Simulation summary

1. Au5Cu7 (space group C2/m), neutral Cu vacancy (site 3 of 4), 36-atom cell, Cu-rich: PBEsol E_form 0.97 eV
2. CaPt3Si (space group I4mm), (100) surface, 6.0 Å film: N12 DOS within ~0.2 eV of E_F 0.321 states/eV per atom
3. Pt7Pd (space group Fm-3m), Au substituting for Pt (next to 12 Pt), 1 in 28: r2SCAN+SOC substitution energy 0.31 eV
4. orthorhombic Zn₂VO₄ (space group Imma, no. 74), In dopant on a Zn site (6-fold site), 1 in 8: HSE12s theoretical occupied-unoccupied gap 0.000 eV, total magnetic moment per cell 5 Bohr magnetons, largest single-site spin moment (m_max) 1.071 Bohr magnetons
5. cubic MgV₄S₈ (space group F4̄3m, no. 216), P dopant on a S site (4-fold site), 1 in 32: r2SCAN+rVV10 substitution energy 2.45 eV
6. tetragonal Mg₂SeS (space group P4̄m2, no. 115): WC θ_D from the mean sound velocity 281.6 K
7. tetragonal SrGaAlSe₄ (space group P4/nbm, no. 125), (1 0 1) surface, 4.8 Å film: r2SCAN+rVV10 E_surf 0.42 J m-2
8. hexagonal URuGa (space group P6̄2m, no. 189), (101̄0) surface, 11.6 Å film: PBEsol DOS within ~0.2 eV of E_F 1.834 states/eV per atom, spin polarization near E_F 51.10 %, largest single-site spin moment (m_max) 1.363 Bohr magnetons